First-principles data

When Li on Ga's site next to Zr on Ga's site in beta-Ga2O3 [C2/m] (charge +1, spin 1, on the Ga site with 4 O at a mean 1.84 Å and the Ga site with 6 O at a mean 2.00 Å, about C1 symmetry, nucleus: Li with 4 O at 1.82 to 1.95 Å, part of the defect, 1.95 Å from the atom with the most spin) is calculated with PBEsol on HSE06 geometries, the isotropic ⁷Li hyperfine coupling a is -2.73 MHz, the axial ⁷Li hyperfine coupling b (A∥ = a + 2b) is -1.07 MHz, the quadrupole coupling eQVzz/h of ⁷Li is 0.10 MHz and the net spin on the atom (in its Voronoi cell) is -0.005 electrons. When the lithium–magnesium complex (Li_Al–Mg_Al) in Al1 N1 (charge -1, spin 1, about Cs symmetry, nucleus: Li with 4 N at 1.92 to 2.23 Å, part of the defect, 2.15 Å from the atom with the most spin) is calculated with r²SCAN on HSE06 geometries, the isotropic ⁷Li hyperfine coupling a is -8.70 MHz, the axial ⁷Li hyperfine coupling b (A∥ = a + 2b) is -1.59 MHz, the quadrupole coupling eQVzz/h of ⁷Li is 0.37 MHz and the net spin on the atom (in its Voronoi cell) is 0.063 electrons.